Relaxed structures from a DFT study of interstitial Pt in HfZrO4 (P-1)

They can include metastable forms and reference structures, such as a clean host or a free molecule. Learned potentials proposed many of the starting structures, and made any amorphous part.

A periodic cell (Hf24O96PtZr24, charge -2), relaxed in r2SCAN with forces of up to 0.19 eV/Å left:
145
Lattice="4.2063 -10.4216 -5.2528 -4.2767 -10.3946 5.2606 -6.9153 -0.0147 -10.4522" pbc="T T T"
Zr -3.567 -10.658 -14.17
O -2.533 -9.025 -12.971
O -4.327 -6.095 -12.251
O -4.3 -11.301 -12.244
Zr -0.925 -10.219 -12.033
Hf -3.139 -7.597 -11.551
Hf -3.131 -12.84 -11.542
O -4.852 -8.683 -11.257
O -4.848 -13.896 -11.245
O -6.699 -11.698 -10.555
O -1.563 -11.699 -10.599
O -6.681 -6.512 -10.578
O -6.661 -1.306 -10.555
O -2.043 -9.147 -10.367
O -4.367 -16.62 -10.166
O -3.889 -12.144 -9.661
O -3.878 -6.967 -9.641
Hf -5.795 -18.318 -9.434
Hf -0.458 -8.046 -9.386
Hf -5.589 -2.86 -9.357
Hf -5.604 -13.236 -9.332
Hf -5.607 -8.039 -9.341
Zr -2.688 -10.642 -8.958
Zr -7.801 -5.478 -8.976
Zr -2.807 -15.933 -8.907
Zr -7.897 -15.821 -8.92
Zr -7.825 -10.624 -8.908
Zr -2.683 -5.456 -8.934
O 0.712 -9.55 -8.658
O -4.423 -9.545 -8.664
O -4.425 -4.372 -8.66
O -4.412 -14.621 -8.518
O -1.103 -11.767 -7.984
O -1.094 -6.577 -7.968
O -6.314 -16.906 -7.949
O -6.245 -11.765 -7.945
O -6.202 -6.556 -7.95
O -6.253 -1.441 -7.916
O -6.784 -14.249 -7.692
O -1.592 -14.24 -7.722
O -1.598 -9.064 -7.745
O -6.744 -9.044 -7.712
O -6.733 -3.902 -7.713
O -8.61 -6.295 -7.287
O -8.541 -11.274 -6.964
O -3.391 -11.293 -7.024
O 1.712 -11.3 -7.039
O -3.391 -6.083 -7.009
O -3.356 -16.308 -6.842
Zr -0.034 -10.217 -6.759
Zr -5.164 -15.362 -6.695
Zr -5.133 -10.204 -6.748
Zr -5.147 -5.01 -6.727
Hf -2.257 -17.978 -6.315
Hf -7.392 -12.82 -6.295
Hf -2.246 -12.816 -6.31
Hf -2.237 -7.61 -6.31
Hf -7.422 -7.558 -6.216
O 1.138 -8.687 -6.051
O -3.959 -19.143 -5.969
O -9.122 -13.884 -6.015
O -3.985 -13.826 -5.985
O -3.924 -8.674 -6.039
O -9.132 -8.637 -5.988
O -3.933 -3.47 -6.042
O -5.829 -16.916 -5.324
O -0.678 -16.89 -5.323
O -5.816 -11.749 -5.332
O -0.671 -11.711 -5.348
O -5.8 -6.512 -5.333
O -0.664 -6.491 -5.346
O -6.149 -9.265 -5.164
O -6.288 -14.369 -5.083
O -1.149 -14.338 -5.086
O -1.146 -9.151 -5.122
O -6.243 -3.943 -5.102
O -1.121 -3.925 -5.124
O -3.007 -17.373 -4.385
O -8.096 -12.281 -4.373
O -2.992 -12.159 -4.399
O 2.144 -12.155 -4.425
O 2.105 -6.96 -4.424
O -2.987 -6.946 -4.417
O -2.972 -1.736 -4.429
Hf 0.44 -13.264 -4.115
Hf -4.716 -13.228 -4.113
Hf -4.725 -8.02 -4.106
Hf 0.419 -8.044 -4.141
Hf -4.698 -2.838 -4.131
Zr -1.805 -15.845 -3.69
Zr -6.966 -10.71 -3.718
Zr -1.792 -10.654 -3.707
Zr -1.799 -5.434 -3.716
O -9.001 -9.93 -3.596
O -3.543 -14.736 -3.403
O 1.623 -14.74 -3.408
O 1.599 -9.557 -3.444
O -3.473 -9.54 -3.43
Pt -7.664 -8.177 -3.374
O -3.489 -4.297 -3.423
O -0.256 -17.003 -2.73
O -5.353 -11.786 -2.702
O -0.191 -11.8 -2.722
O -0.208 -6.571 -2.741
O -5.198 -6.495 -2.675
O -0.751 -19.483 -2.49
O -5.866 -14.265 -2.468
O -0.693 -9.073 -2.498
O -0.7 -3.838 -2.507
O -0.667 -14.312 -2.442
O -5.649 -9.074 -2.414
O -2.577 -16.496 -1.789
O -7.652 -11.259 -1.771
O -2.487 -11.33 -1.788
O -2.489 -6.067 -1.804
Zr 0.994 -15.481 -1.455
Zr -4.283 -15.384 -1.495
Zr -4.2 -10.209 -1.488
Zr 0.889 -10.198 -1.514
Zr -4.253 -4.984 -1.508
Zr 0.869 -4.982 -1.527
Hf -1.438 -18.021 -1.113
Hf -6.498 -12.791 -1.055
Hf -1.313 -12.836 -1.068
Hf -1.344 -7.596 -1.106
Hf -1.33 -2.387 -1.077
O -3.058 -13.886 -0.774
O -3.028 -8.702 -0.784
O -3.024 -3.47 -0.769
O 0.03 -16.892 -0.143
O -4.915 -11.691 -0.083
O -0.369 -19.551 0.095
O -0.252 -9.13 0.123
O -0.233 -3.924 0.099
O -0.237 -14.335 0.169
O -5.358 -9.123 0.165
O -2.121 -6.922 0.715
O -2.102 -12.143 0.837
Hf -3.836 -13.2 1.109
Hf -3.81 -8.014 1.108
Zr -6.049 -10.616 1.55
O -2.689 -14.721 1.823
O -2.637 -9.515 1.841
O -4.457 -11.746 2.534
Zr -3.371 -10.17 3.766

A periodic cell (Hf24O96PtZr24, charge -1, atomic moments summing to 0.9 μB), relaxed in r2SCAN with forces of up to 0.30 eV/Å left:
145
Lattice="4.2063 -10.4216 -5.2528 -4.2767 -10.3946 5.2606 -6.9153 -0.0147 -10.4522" pbc="T T T"
Zr -3.587 -10.673 -14.163
O -2.548 -9.043 -12.968
O -4.318 -11.318 -12.24
O -4.328 -6.093 -12.247
Zr -0.931 -10.22 -12.016
Hf -3.144 -12.843 -11.533
Hf -3.142 -7.598 -11.545
O -4.86 -8.681 -11.258
O -4.856 -13.926 -11.237
O -6.826 -16.905 -10.588
O -6.706 -11.707 -10.551
O -1.573 -11.703 -10.592
O -6.688 -6.503 -10.558
O -6.664 -1.304 -10.547
O -2.054 -9.149 -10.359
O -4.199 -16.951 -9.903
O -3.895 -12.163 -9.648
O -3.884 -6.965 -9.639
Hf -5.828 -18.379 -9.418
Hf -5.608 -8.04 -9.351
Hf -0.474 -8.049 -9.37
Hf -5.591 -2.855 -9.351
Hf -5.608 -13.251 -9.337
Zr -2.707 -15.88 -8.858
Zr -7.894 -15.82 -8.913
Zr -7.83 -10.637 -8.907
Zr -2.696 -10.646 -8.949
Zr -2.685 -5.452 -8.931
Zr -7.819 -5.45 -8.943
O 0.706 -9.551 -8.65
O -4.433 -9.55 -8.663
O -4.434 -4.378 -8.655
O -4.419 -14.681 -8.56
O -1.108 -11.768 -7.974
O -1.102 -6.573 -7.957
O -6.324 -16.937 -7.946
O -6.248 -11.775 -7.944
O -6.235 -6.573 -7.937
O -6.256 -1.432 -7.912
O -6.777 -14.259 -7.704
O -1.594 -14.242 -7.719
O -6.75 -9.053 -7.715
O -1.606 -9.064 -7.736
O -6.733 -3.896 -7.7
O -8.584 -6.148 -7.121
O -8.54 -11.281 -6.965
O -3.397 -11.286 -7.017
O 1.715 -11.29 -7.029
O -3.402 -6.088 -7.006
O -3.341 -16.309 -6.829
Zr -0.031 -10.207 -6.755
Zr -5.16 -15.376 -6.704
Zr -5.136 -10.208 -6.743
Zr -5.139 -5.004 -6.719
Hf -2.266 -17.994 -6.282
Hf -7.391 -12.826 -6.293
Hf -2.254 -12.808 -6.307
Hf -7.393 -7.574 -6.295
Hf -2.234 -7.605 -6.304
O 1.141 -8.671 -6.051
O -9.127 -13.882 -6.01
O -3.998 -13.821 -6.004
O -3.931 -8.675 -6.031
O -9.128 -8.634 -5.999
O -3.939 -3.465 -6.037
O -3.97 -19.146 -5.943
O -5.832 -16.914 -5.32
O -0.681 -16.89 -5.312
O -5.817 -11.737 -5.33
O -0.679 -11.701 -5.342
O -5.817 -6.518 -5.324
O -0.662 -6.485 -5.339
O -6.183 -9.237 -5.166
O -6.293 -14.367 -5.088
O -1.162 -14.335 -5.099
O -1.146 -9.144 -5.114
O -6.243 -3.951 -5.086
O -1.131 -3.924 -5.117
O -3.016 -17.382 -4.367
O -8.101 -12.273 -4.373
O -2.995 -12.158 -4.395
O 2.132 -12.156 -4.423
O 2.128 -6.965 -4.423
O -2.984 -6.944 -4.408
O -2.972 -1.733 -4.423
Hf -4.724 -13.225 -4.116
Hf 0.412 -13.233 -4.138
Hf -4.712 -8.018 -4.111
Hf 0.417 -8.036 -4.136
Hf -4.688 -2.823 -4.126
Zr -1.831 -15.841 -3.705
Zr -6.965 -10.705 -3.712
Zr -1.8 -10.639 -3.702
Zr -1.795 -5.429 -3.703
O -8.995 -9.897 -3.592
O -3.564 -14.743 -3.415
O 1.576 -14.739 -3.436
O 1.59 -9.555 -3.439
O -3.49 -9.536 -3.424
Pt -7.678 -8.144 -3.356
O -3.495 -4.303 -3.414
O -0.26 -16.978 -2.726
O -5.354 -11.779 -2.7
O -0.207 -11.782 -2.721
O -0.206 -6.568 -2.73
O -5.187 -6.492 -2.666
O -0.747 -19.467 -2.49
O -5.876 -14.259 -2.467
O -0.721 -14.274 -2.476
O -0.703 -9.062 -2.489
O -0.7 -3.836 -2.498
O -5.679 -9.061 -2.429
O -2.568 -16.474 -1.78
O -7.662 -11.26 -1.771
O -2.499 -11.301 -1.777
O -2.478 -6.055 -1.768
Zr -4.292 -15.381 -1.492
Zr 0.87 -15.41 -1.518
Zr -4.215 -10.197 -1.482
Zr 0.876 -10.198 -1.511
Zr -4.234 -4.978 -1.486
Zr 0.865 -4.983 -1.516
Hf -1.436 -18.007 -1.11
Hf -6.499 -12.786 -1.054
Hf -1.347 -12.81 -1.065
Hf -1.343 -7.595 -1.083
Hf -1.327 -2.381 -1.074
O -3.08 -13.871 -0.779
O -3.043 -8.676 -0.774
O -3.036 -3.444 -0.781
O -4.921 -11.685 -0.08
O -0.379 -19.555 0.095
O -0.264 -14.335 0.139
O -0.256 -9.136 0.126
O -0.245 -3.925 0.117
O -5.367 -9.124 0.165
O -2.111 -12.147 0.84
O -2.098 -6.944 0.798
Hf -3.846 -13.203 1.115
Hf -3.815 -8.013 1.121
Zr -6.052 -10.614 1.557
O -2.692 -14.724 1.823
O -2.646 -9.531 1.836
O -4.461 -11.744 2.538
Zr -3.364 -10.177 3.761

A periodic cell (Hf24O96PtZr24, charge +1, atomic moments summing to 0.9 μB), relaxed in r2SCAN:
145
Lattice="4.2063 -10.4216 -5.2528 -4.2767 -10.3946 5.2606 -6.9153 -0.0147 -10.4522" pbc="T T T"
Zr -3.609 -10.664 -14.178
O -2.513 -9.066 -12.977
O -4.323 -11.318 -12.259
O -4.3 -6.097 -12.276
Zr -0.918 -10.206 -11.994
Hf -3.122 -12.798 -11.551
Hf -3.145 -7.606 -11.558
O -4.91 -13.88 -11.305
O -4.86 -8.68 -11.259
O -6.722 -11.697 -10.552
O -1.576 -11.689 -10.58
O -6.695 -6.494 -10.552
O -6.672 -1.295 -10.561
Pt -4.438 -15.712 -10.403
O -2.062 -9.146 -10.36
O -3.93 -12.145 -9.686
O -3.895 -6.952 -9.655
Hf -5.682 -18.474 -9.351
Hf -5.665 -13.192 -9.359
Hf -5.606 -8.028 -9.36
Hf -0.503 -8.049 -9.386
Hf -5.591 -2.836 -9.363
Zr -7.883 -15.853 -8.952
Zr -2.719 -10.651 -8.951
Zr -7.858 -10.629 -8.921
Zr -7.828 -5.442 -8.937
Zr -2.7 -5.44 -8.941
Zr -2.484 -15.788 -8.781
O -4.446 -9.547 -8.657
O 0.687 -9.548 -8.681
O -4.437 -4.347 -8.648
O -4.315 -14.564 -8.503
O -6.259 -16.963 -7.977
O -1.135 -11.781 -7.966
O -1.12 -6.58 -7.972
O -6.27 -11.771 -7.949
O -6.269 -6.567 -7.916
O -6.226 -1.383 -7.94
O -6.746 -14.27 -7.744
O -1.557 -14.268 -7.675
O -6.744 -9.063 -7.709
O -1.624 -9.073 -7.74
O -6.753 -3.88 -7.68
O -8.705 -6.259 -7.151
O -3.404 -16.477 -6.999
O -8.567 -11.285 -7.001
O -3.442 -11.314 -7.031
O 1.7 -11.295 -7.047
O -3.416 -6.092 -7.019
Zr -0.045 -10.211 -6.769
Zr -5.179 -15.39 -6.718
Zr -5.154 -10.206 -6.739
Zr -5.128 -4.981 -6.709
Hf -2.281 -18.035 -6.31
Hf -7.407 -12.807 -6.3
Hf -2.273 -12.805 -6.293
Hf -7.348 -7.65 -6.295
Hf -2.243 -7.608 -6.32
O -4.013 -19.085 -6.033
O -9.117 -13.884 -6.007
O -3.968 -13.9 -5.979
O -9.089 -8.679 -5.976
O -3.963 -8.686 -6.033
O 1.132 -8.698 -6.041
O -3.912 -3.46 -6.036
O -0.678 -6.495 -5.351
O -5.85 -16.898 -5.331
O -0.728 -16.899 -5.349
O -5.834 -11.701 -5.332
O -0.699 -11.697 -5.344
O -5.769 -6.491 -5.29
O -6.315 -14.341 -5.108
O -1.162 -14.34 -5.116
O -6.285 -9.146 -5.114
O -1.174 -9.146 -5.12
O -6.163 -3.878 -5.05
O -1.139 -3.929 -5.118
O -3.06 -17.379 -4.424
O -8.148 -12.164 -4.399
O -3.019 -12.153 -4.406
O 2.118 -12.149 -4.441
O -2.985 -6.96 -4.414
O 2.096 -6.964 -4.436
O -2.948 -1.724 -4.43
O -8.045 -7.064 -4.286
Hf 0.387 -13.196 -4.162
Hf -4.754 -13.219 -4.123
Hf -4.701 -8.037 -4.139
Hf 0.396 -8.04 -4.139
Hf -4.637 -2.786 -4.121
Zr -1.92 -15.838 -3.768
Zr -6.965 -10.635 -3.692
Zr -1.822 -10.631 -3.701
Zr -1.793 -5.434 -3.717
O 1.523 -14.74 -3.459
O -3.612 -14.75 -3.426
O -8.711 -9.559 -3.41
O -3.552 -9.546 -3.426
O 1.582 -9.544 -3.435
O -3.525 -4.344 -3.418
O -0.33 -16.962 -2.792
O -5.372 -11.755 -2.713
O -0.229 -11.763 -2.719
O -5.254 -6.593 -2.664
O -0.21 -6.571 -2.73
O -0.754 -19.454 -2.498
O -5.885 -14.249 -2.48
O -0.84 -14.219 -2.549
O -5.871 -9.053 -2.494
O -0.722 -9.063 -2.495
O -0.698 -3.844 -2.5
O -2.573 -16.476 -1.796
O -7.672 -11.274 -1.77
O -2.546 -11.267 -1.782
O -2.483 -6.068 -1.785
Zr 0.603 -15.43 -1.694
Zr -4.303 -15.386 -1.494
Zr -4.277 -10.182 -1.509
Zr 0.869 -10.189 -1.518
Zr 0.88 -4.986 -1.529
Zr -4.177 -4.982 -1.445
Hf -1.455 -18.028 -1.09
Hf -6.487 -12.781 -1.07
Hf -1.4 -12.777 -1.072
Hf -1.342 -7.599 -1.085
Hf -1.317 -2.374 -1.087
O -3.112 -13.858 -0.796
O -3.077 -8.663 -0.802
O -3.037 -3.439 -0.791
O 0.066 -16.929 -0.163
O -4.919 -11.671 -0.089
O -0.315 -19.555 0.119
O -0.323 -14.324 0.076
O -5.398 -9.117 0.131
O -0.263 -9.121 0.124
O -0.248 -3.922 0.123
O -2.132 -12.133 0.824
O -2.13 -6.911 0.771
Hf -3.852 -13.211 1.111
Hf -3.823 -8.01 1.084
Zr -6.049 -10.604 1.556
O -2.678 -14.727 1.809
O -2.652 -9.502 1.823
O -4.47 -11.744 2.53
Zr -3.379 -10.167 3.742

A periodic cell (Hf24O96PtZr24, charge +3, atomic moments summing to 0.9 μB), relaxed in r2SCAN:
145
Lattice="4.2063 -10.4216 -5.2528 -4.2767 -10.3946 5.2606 -6.9153 -0.0147 -10.4522" pbc="T T T"
Zr -3.618 -10.67 -14.175
O -2.521 -9.071 -12.981
O -4.29 -6.087 -12.273
O -4.325 -11.334 -12.245
Zr -0.908 -10.193 -11.999
Hf -3.078 -12.771 -11.561
Hf -3.154 -7.615 -11.555
O -4.876 -13.922 -11.312
O -4.867 -8.676 -11.264
O -1.573 -11.686 -10.576
O -6.672 -1.295 -10.557
Pt -4.402 -15.629 -10.456
O -6.721 -11.705 -10.548
O -6.694 -6.488 -10.544
O -2.06 -9.147 -10.364
O -3.93 -12.199 -9.664
O -3.893 -6.958 -9.653
O -3.927 -17.337 -9.6
Hf -5.726 -18.487 -9.352
Hf -5.721 -13.125 -9.356
Hf -0.503 -8.06 -9.382
Hf -5.603 -8.029 -9.367
Hf -5.579 -2.827 -9.366
Zr -7.903 -15.858 -8.945
Zr -2.712 -10.651 -8.947
Zr -7.88 -10.618 -8.918
Zr -7.818 -5.398 -8.947
Zr -2.697 -5.44 -8.941
Zr -2.379 -15.818 -8.779
O -4.341 -14.725 -8.727
O -4.447 -9.565 -8.67
O 0.687 -9.55 -8.679
O -4.443 -4.355 -8.648
O -6.258 -16.965 -7.984
O -1.132 -11.794 -7.962
O -1.121 -6.587 -7.973
O -6.28 -11.759 -7.944
O -6.318 -6.575 -7.905
O -6.213 -1.371 -7.939
O -6.691 -14.261 -7.755
O -1.56 -14.283 -7.676
O -6.729 -9.077 -7.715
O -1.629 -9.085 -7.743
O -6.752 -3.871 -7.676
O -3.399 -16.49 -7.049
O -8.563 -11.272 -6.99
O -3.43 -11.311 -7.033
O 1.701 -11.298 -7.043
O -3.419 -6.1 -7.019
O -8.668 -6.111 -6.932
Zr -0.044 -10.218 -6.766
Zr -5.191 -15.437 -6.713
Zr -5.13 -10.218 -6.741
Zr -5.106 -4.979 -6.716
Hf -2.274 -18.051 -6.301
Hf -7.407 -12.807 -6.292
Hf -2.266 -12.813 -6.297
Hf -7.289 -7.711 -6.303
Hf -2.232 -7.612 -6.322
O -3.99 -13.903 -6.072
O -4.01 -19.084 -6.031
O -9.116 -13.879 -6.007
O -3.963 -8.686 -6.035
O 1.125 -8.697 -6.041
O -9.079 -8.637 -5.995
O -3.917 -3.455 -6.038
O -0.672 -6.495 -5.351
O -5.848 -16.894 -5.34
O -0.726 -16.901 -5.34
O -5.832 -11.695 -5.335
O -0.693 -11.704 -5.338
O -5.779 -6.502 -5.277
O -6.315 -14.348 -5.116
O -1.161 -14.341 -5.121
O -1.176 -9.151 -5.119
O -6.289 -9.131 -5.112
O -6.163 -3.899 -5.05
O -1.145 -3.932 -5.117
O -3.07 -17.376 -4.438
O -8.143 -12.16 -4.396
O -3.02 -12.172 -4.421
O 2.123 -12.159 -4.43
O -2.971 -6.965 -4.409
O 2.1 -6.972 -4.431
O -2.943 -1.73 -4.428
Hf 0.387 -13.192 -4.159
Hf -4.76 -13.218 -4.14
Hf -4.662 -8.055 -4.135
Hf 0.387 -8.04 -4.135
Hf -4.622 -2.787 -4.118
Zr -1.94 -15.838 -3.784
Zr -6.958 -10.635 -3.683
Zr -1.818 -10.64 -3.706
Zr -1.784 -5.433 -3.709
O -3.632 -14.761 -3.458
O 1.511 -14.752 -3.411
O -3.548 -9.564 -3.427
O 1.579 -9.551 -3.432
O -8.685 -9.503 -3.415
O -3.533 -4.36 -3.41
O -0.329 -16.96 -2.785
O -5.368 -11.762 -2.718
O -0.229 -11.764 -2.712
O -0.205 -6.57 -2.724
O -0.878 -14.205 -2.558
O -5.216 -6.616 -2.65
O -0.756 -19.449 -2.499
O -5.889 -14.251 -2.485
O -5.864 -9.058 -2.496
O -0.726 -9.059 -2.49
O -0.696 -3.839 -2.496
O -2.561 -16.462 -1.798
O -7.673 -11.27 -1.775
O -2.546 -11.258 -1.781
O -2.462 -6.061 -1.75
Zr 0.491 -15.424 -1.682
Zr -4.31 -15.388 -1.499
Zr -4.276 -10.182 -1.502
Zr 0.864 -10.186 -1.524
Zr 0.88 -4.987 -1.528
Zr -4.155 -4.983 -1.424
Hf -1.472 -18.035 -1.09
Hf -6.481 -12.782 -1.073
Hf -1.432 -12.766 -1.073
Hf -1.334 -7.603 -1.068
Hf -1.314 -2.367 -1.088
O -3.123 -13.856 -0.8
O -3.074 -8.649 -0.787
O -3.024 -3.445 -0.77
O 0.068 -16.923 -0.158
O -4.918 -11.67 -0.089
O -0.314 -19.557 0.115
O -0.315 -14.32 0.069
O -5.4 -9.118 0.13
O -0.263 -9.127 0.127
O -0.247 -3.927 0.132
O -2.131 -12.135 0.827
O -2.104 -6.918 0.864
Hf -3.862 -13.21 1.114
Hf -3.828 -8.008 1.089
Zr -6.05 -10.603 1.558
O -2.674 -14.721 1.811
O -2.662 -9.509 1.826
O -4.465 -11.736 2.535
Zr -3.382 -10.171 3.739

A periodic cell (Hf24O96PtZr24, charge -2), relaxed in r2SCAN with forces of up to 0.13 eV/Å left:
145
Lattice="4.2063 -10.4216 -5.2528 -4.2767 -10.3946 5.2606 -6.9153 -0.0147 -10.4522" pbc="T T T"
Zr -3.644 -10.699 -14.08
O -2.369 -8.921 -13.038
O -4.777 -12.067 -12.76
O -4.248 -5.952 -12.231
Zr -0.947 -10.216 -11.97
Hf -3.146 -7.506 -11.582
Hf -3.24 -12.728 -11.522
O -5.15 -8.294 -11.443
Pt -3.833 -10.04 -11.288
O -4.83 -14.027 -11.116
O -6.724 -16.908 -10.554
O -6.745 -11.767 -10.552
O -6.653 -1.299 -10.557
O -1.435 -11.782 -10.536
O -6.732 -6.427 -10.529
O -1.866 -9.123 -10.282
O -3.867 -6.973 -9.656
O -3.89 -17.36 -9.648
O -3.832 -12.339 -9.497
Hf -5.619 -18.425 -9.367
Hf -5.617 -8.012 -9.392
Hf -0.408 -8.015 -9.368
Hf -5.593 -2.811 -9.352
Hf -5.616 -13.271 -9.315
Zr -7.859 -15.821 -8.92
Zr -2.712 -15.837 -8.931
Zr -2.682 -10.685 -8.946
Zr -7.843 -10.648 -8.914
Zr -7.808 -5.412 -8.908
Zr -2.687 -5.439 -8.931
O 0.737 -9.515 -8.662
O -4.41 -4.342 -8.665
O -4.457 -14.793 -8.601
O -4.408 -9.489 -8.623
O -6.222 -6.571 -7.956
O -1.088 -6.566 -7.958
O -6.205 -1.353 -7.952
O -6.265 -16.901 -7.948
O -1.092 -11.794 -7.937
O -6.246 -11.749 -7.94
O -1.608 -14.275 -7.693
O -6.746 -14.225 -7.695
O -6.745 -9.058 -7.716
O -1.577 -9.068 -7.702
O -6.705 -3.84 -7.707
O 1.683 -11.316 -7.14
O -3.427 -16.489 -6.999
O -8.554 -11.277 -6.982
O -3.413 -11.286 -7
O -8.535 -6.106 -7.012
O -3.407 -6.099 -7.028
Zr -5.159 -15.389 -6.714
Zr -5.144 -10.183 -6.74
Zr -0.014 -10.196 -6.749
Zr -5.147 -4.967 -6.73
Hf -2.261 -17.995 -6.308
Hf -7.388 -12.783 -6.279
Hf -2.233 -12.798 -6.296
Hf -7.359 -7.599 -6.304
Hf -2.234 -7.607 -6.312
O -3.94 -19.078 -6.021
O -3.957 -13.88 -6.001
O -9.12 -13.843 -6.003
O -9.08 -8.67 -6.007
O -3.945 -8.678 -6.009
O 1.182 -8.683 -6.024
O -3.904 -3.511 -6.019
O -5.83 -16.871 -5.313
O -0.675 -16.872 -5.332
O -5.813 -11.686 -5.32
O -0.696 -11.666 -5.344
O -5.788 -6.496 -5.337
O -0.66 -6.498 -5.336
O -6.298 -14.325 -5.082
O -1.102 -14.289 -5.057
O -6.273 -9.131 -5.102
O -1.148 -9.12 -5.109
O -6.233 -3.958 -5.079
O -1.13 -3.944 -5.12
O 2.057 -11.97 -4.693
O -2.985 -17.313 -4.408
O -8.128 -12.156 -4.376
O -3.03 -12.142 -4.414
O 2.156 -6.965 -4.396
O -2.988 -6.948 -4.41
O -2.944 -1.764 -4.424
Hf -4.731 -13.225 -4.115
Hf 0.529 -13.152 -4.089
Hf -4.723 -8.005 -4.126
Hf 0.423 -8.031 -4.114
Hf -4.692 -2.82 -4.125
Zr -1.783 -15.802 -3.685
Zr -6.949 -10.622 -3.67
Zr -1.865 -10.613 -3.734
Zr -1.795 -5.436 -3.698
O -3.536 -14.722 -3.399
O 1.588 -14.737 -3.423
O 1.547 -9.577 -3.433
O -8.645 -9.533 -3.408
O -3.576 -9.527 -3.417
O -3.5 -4.335 -3.394
O -0.382 -11.767 -2.759
O -0.238 -16.976 -2.716
O -5.357 -11.765 -2.701
O -0.194 -6.55 -2.715
O -5.332 -6.549 -2.708
O -0.75 -19.461 -2.484
O -5.857 -14.261 -2.473
O -5.849 -9.037 -2.475
O -0.784 -9.036 -2.519
O -0.695 -3.847 -2.512
O -0.702 -14.259 -2.439
O -2.538 -16.484 -1.76
O -7.666 -11.286 -1.757
O -2.568 -11.271 -1.762
O -2.5 -6.087 -1.775
Zr 0.723 -10.319 -1.592
Zr -4.281 -15.403 -1.494
Zr 0.866 -15.389 -1.485
Zr -4.267 -10.167 -1.488
Zr -4.213 -4.954 -1.466
Zr 0.876 -4.95 -1.509
Hf -1.373 -18.017 -1.056
Hf -6.502 -12.79 -1.059
Hf -1.406 -12.813 -1.07
Hf -1.323 -7.592 -1.067
Hf -1.314 -2.343 -1.124
O -3.105 -13.874 -0.78
O -3.062 -8.649 -0.786
O -3.004 -3.47 -0.765
O -4.926 -11.676 -0.092
O -0.295 -19.541 0.125
O -0.303 -14.343 0.147
O -0.29 -9.164 0.13
O -5.372 -9.104 0.144
O -0.249 -3.883 0.123
O -2.142 -12.143 0.835
O -2.089 -6.939 0.836
Hf -3.855 -13.216 1.114
Hf -3.803 -8.004 1.121
Zr -6.053 -10.618 1.532
O -2.683 -14.719 1.814
O -2.655 -9.525 1.829
O -4.459 -11.741 2.523
Zr -3.38 -10.165 3.766

A periodic cell (Hf12O48PtZr12, charge +1, atomic moments summing to 0.9 μB), relaxed in r2SCAN with forces of up to 0.12 eV/Å left:
73
Lattice="-6.0065 5.1987 -5.2178 -6.0416 -5.2094 -5.2139 -3.3502 0.0228 10.493" pbc="T T T"
O -8.487 -0.867 -6.979
Zr -10.263 0.222 -6.709
Hf -7.362 -2.4 -6.259
Hf -7.409 2.785 -6.284
O -9.072 1.695 -5.943
O -10.896 -1.273 -5.302
O -6.311 -3.93 -5.137
O -11.406 1.274 -5.086
O -6.247 1.266 -5.071
O -8.107 -1.747 -4.372
O -8.129 3.454 -4.388
Hf -9.833 -2.811 -4.105
Hf -9.83 2.378 -4.089
Zr -12.039 -0.224 -3.683
Zr -6.933 -0.209 -3.67
O -8.663 0.873 -3.371
O -5.337 -1.353 -2.702
O -10.472 -1.34 -2.657
O -5.283 3.874 -2.744
O -5.815 -3.853 -2.511
O -5.817 1.37 -2.478
O -10.978 1.343 -2.431
O -12.912 -1.056 -1.902
O -2.517 -0.876 -1.808
O -7.596 4.341 -1.795
O -7.624 -0.859 -1.741
Zr -4.236 0.229 -1.487
Zr -9.343 0.233 -1.448
Hf -6.458 -2.385 -1.062
Hf -6.431 2.833 -1.083
O -8.185 -3.448 -0.791
O -8.135 1.759 -0.785
O -3.05 1.756 -0.796
O -4.89 -1.276 -0.094
O -9.986 -1.272 -0.021
Pt -12.794 0.1 0.007
O -5.361 1.29 0.138
O -10.382 1.326 0.21
O -7.184 3.503 0.776
O -7.195 -1.751 0.852
O -12.31 -1.727 0.91
Hf -8.92 -2.809 1.102
Hf -8.854 2.42 1.113
Zr -6.014 -0.211 1.532
Zr -0.911 -0.221 1.496
O -7.815 -4.358 1.806
Zr -10.918 -0.168 1.752
O -2.627 0.874 1.794
O -7.739 0.885 1.851
O -12.723 1.078 2.009
O -4.432 -1.354 2.524
O -9.636 3.855 2.477
O -9.47 -1.377 2.617
O -10.172 -3.806 2.716
O -4.912 1.371 2.748
O -9.976 1.365 2.85
O -6.683 -0.826 3.483
Zr -8.731 -5.033 3.589
Zr -3.32 0.227 3.72
Zr -8.391 0.243 3.828
Hf -5.538 -2.352 4.156
Hf -5.505 2.795 4.167
O -7.394 -3.335 4.347
O -7.236 1.757 4.515
O -4.004 -1.248 5.121
O -9.227 3.896 5.115
O -9.136 -1.249 5.208
O -4.471 1.295 5.339
O -6.362 -1.721 6.026
Hf -8.095 -2.75 6.368
Hf -8.067 2.403 6.373
Zr -5.208 -0.203 6.716
O -6.9 0.895 7.061
